Simulation summary

LDA run on InGaO₃ [R32], +2% (0001) biaxial strain finished: CBM effective mass = 0.16 m_0
PBE run on In2GaAlO6 [R3] finished: CBM effective mass = 0.23 m_0
PBE run on K4NaAgCl6 [Cmmm], +2.25% shear strain between [010] and [001] finished: CBM effective mass = 0.52 m_0
PBEsol run on In₅AlP₅As [P3m1] finished: CBM effective mass = 0.05 m_0
rev-vdW-DF2 run on PbSeO3 [P21/m], +1% uniaxial strain along [100], other dimensions held finished: CBM effective mass = 0.49 m_0
GFN1-xTB (tight binding) run on cubic boron monoarsenide finished: CBM effective mass = 0.35 m_0
TPSS run on WMo₃S₈ [Imm2] (remark: doubtful) finished: CBM effective mass = 0.57 m_0
PBE run on Sc₂LuAlO₆ [R3] finished: CBM effective mass = 1.98 m_0
GLLB-SC run on Sn₄S₂SeTe [Pm], -1% (100) biaxial strain finished: CBM effective mass = 0.26 m_0
LDA run on CdIn₂Se₂Te₂ [C2], uniaxially strained by -1.5% along [100] finished: CBM effective mass = 0.07 m_0
PBEsol+D3 run on Cs₂Sn₂Cl₃Br₃ [P4̄m2] finished: CBM effective mass = 0.09 m_0
PBE run on Sn₂GeSi₃N₈ [Pm], uniaxially strained by -2.4% along [001] finished: CBM effective mass = 0.32 m_0
r2SCAN run on In4TeSe2S [P3m1] finished: CBM effective mass = 0.10 m_0
GLLB-SC run on Mg₂HfSnO₆ [Fm3̄m], under an applied pressure of 4.5 GPa finished: CBM effective mass = 0.40 m_0
PBE run on β-Zn2P2O7 [C2/m] finished: CBM effective mass = 0.41 m_0
r2SCAN run on hafnium germanate [P4̄m2] finished: CBM effective mass = 0.29 m_0
LDA run on yttrium orthotantalate [P4̄m2] (remark: doubtful) finished: CBM effective mass = 0.62 m_0
PBE run on BaPbHf2O6 [P4/mmm], at 5 GPa finished: CBM effective mass = 0.84 m_0
PBE run on HfSi₂O₆ [C2] finished: CBM effective mass = 1.16 m_0
PBE run on YSc₂In₂N₅ [Imm2], +1% strain along the [100] axis, no transverse cell relaxation finished: CBM effective mass = 0.28 m_0
PBEsol+D3(BJ) run on Bi₂STe₂ [R3m] finished: CBM effective mass = 0.13 m_0
PBEsol run on TaVO5 [P21/m], +4.5% shear strain between [100] and [010] (remark: doubtful) finished: CBM effective mass = 3.71 m_0
vdW-DF-C09 run on PbSnSSe [Amm2], +1.6% strain along the [100] axis, no transverse cell relaxation (remark: doubtful) finished: CBM effective mass = 0.13 m_0
LDA run on In₆P₅As [C222] finished: CBM effective mass = 0.03 m_0
r2SCAN+D4 run on In6Se5S [Cm] finished: CBM effective mass = 0.13 m_0
PBEsol run on K₃Mo₂O₇Br [P6₃/mmc] (remark: doubtful) finished: CBM effective mass = 3.37 m_0
MS2 run on Cs₂PtGe₂ [P3̄m1] finished: CBM effective mass = 0.20 m_0
LDA run on Sc₃Y₂Al₃N₈ [Cm], with the lattice vectors of Sc₃In₂Al₃N₈ finished: CBM effective mass = 0.51 m_0
LDA (VWN) run on monoclinic HfO2 [P21/c] finished: CBM effective mass = 1.39 m_0
PBE run on CaBeS₄ [P2₁/c] (remark: doubtful) finished: CBM effective mass = 0.57 m_0
AM05 run on rorisite (CaFCl), (100) in-plane biaxial strain of +3.6%, no out-of-plane cell relaxation finished: CBM effective mass = 0.89 m_0
vdW-DF run on Hg₄Te₂SeS [Cm], with the lattice vectors of In₄Te₂SeS finished: CBM effective mass = 0.76 m_0